Calculated properties

1. amorphous In-Ga oxide (In:Ga = 1:5), In atom (bonded to 5 O; 3.82 Å from the defect) at interstitial H (charge -1; as H on metal; nearest metals In at 1.8 Å, In at 2.0 Å, Ga at 2.8 Å, Ga at 2.8 Å and In at 3.2 Å): r2SCAN (remark: such values missed their lab check, which had only other elements; a learned potential made the glass; usually not the lowest form at this charge; includes a lasting rearrangement of the glass) QCC C_Q for In-115 79 MHz, EFG tensor asymmetry 0.46
2. β-Si<sub>3</sub>N<sub>4</sub>(0001) (NH<sub>2</sub>: 6.0 nm⁻², NH: 6.0 nm⁻²), band of the antisymmetric N-H stretch of NH2 bonded to Hf (the lower in wavenumber of 2 such; one mode per cell) at the reacting site after the step N-H* + N-Hf(NH2)3* → (N)2Hf(NH2)2* + NH3 (earlier: HfCl4 binds at N-H and loses Cl as HCl, then NH3 replaces the grafted group's Cl with NH2, releasing HCl (three times)), 1.5 nm² cell: PBEsol (remark: not checked against measurements; the product may have lower forms; rough, from few k-points) absolute IR intensity A per cell (E ∥ surface, both directions summed) 0.7 km/mol
3. InAlP<sub>2</sub> (P-4m2) with Ge replacing 1.56% of the P atoms, i.e. 3.4×10²⁰ Ge atoms per cm³, ordered alloy, periodic array of neutral dopants, at the undoped r2SCAN lattice, no spin-orbit coupling: r2SCAN (remark: not checked against measurements) shift on doping of the fourth-lowest level into which the valence band edge splits (minority spin) 0.570 eV, spectral weight of the fourth-lowest level into which the valence band edge splits (minority spin) 12 %
4. amorphous Ga-Zn oxide (Ga:Zn = 1:1), Zn atom (bonded to 4 O; 2.27 Å from the defect) at an O vacancy holding two H (charge 0; as two H on metals; the missing O was bonded to 2 Ga and 1 Zn; nearest metals Ga at 1.8 Å, Ga at 1.9 Å, Zn at 2.4 Å, Zn at 2.6 Å and Ga at 3.4 Å): r2SCAN (remark: not checked against measurements; a learned potential made the glass; includes a lasting rearrangement of the glass; with the core hole its sign may differ) initial-state Zn 1s binding energy relative to the average for zinc in the defect-free film 0.39 eV, initial-state chemical shift of the Zn 1s XPS binding energy from the same atom's defect-free value -0.04 eV
5. SiGe (F-43m) with Mg on 3.12% of the Ge sites (7.3×10²⁰ cm⁻³), ordered alloy, periodic array of neutral dopants, at the undoped r2SCAN lattice, no spin-orbit coupling: r2SCAN (remark: not checked against measurements; its carriers are neither clearly free nor bound; the valence band edge is ill-defined) shift of the lowest minority-spin VBM-derived level upon doping -0.488 eV, minority-spin spectral weight of the lowest level of the split valence band edge 31 %, doping-induced valence-band-edge shift ΔE<sub>v</sub> for the second-lowest split component (minority spin) 0.361 eV, host VBM character of the second-lowest VBM-derived minority-spin level 67 %
6. Si(100)-(2×1), with one H on each dimer atom, band of the C-C stretch of CH3 bonded to C (mixed with the N-C stretch of CH2 bonded to C and N; the 3rd highest in wavenumber of 3 such; 2 modes per cell) at the reacting site after the step Si-H* + Hf(NEtMe)4 → Si-Hf(NEtMe)3* + HNEtMe, 1.2 nm² cell: r²SCAN+rVV10 (remark: the product may have lower forms) mean bond distance of the stretching bonds 1.526 Å, Cartesian force constant of the bonded pair projected onto the bond axis 17.4 eV/Å², portion of the band attributable to the stated motion 33 %
7. Ru thermal ALD on Ru(10-15) with Ru(DMBD)(CO)<sub>3</sub> as precursor, O<sub>2</sub> as first co-reactant and H<sub>2</sub> as second co-reactant, doses: 10 Pa for 2 s then 100 Pa for 10 s then 100 Pa for 10 s, with 5 s purges, dmbd: 2,3-dimethylbutadiene: a mean-field microkinetic model on optB88-vdW//rev-vdW-DF2 (worse than guessing on published processes) (remark: this model missed its lab check; every site acts as a step edge in the model; the precursor already loosens a ligand as it lands; the model has no sink for the precursor's carbon, so any that stays limits growth; the window has gaps) bottom of the ALD process temperature window, scan of 50–400 °C 125 °C
8. decomposition CHCC* → CH* + C2* on θ-CuAl<sub>2</sub>(101) with Al/Cu termination: rev-vdW-DF2 (remark: not checked against measurements; the surface itself rearranges) ΔE<sub>rxn</sub> (species adsorbed separately) 0.94 eV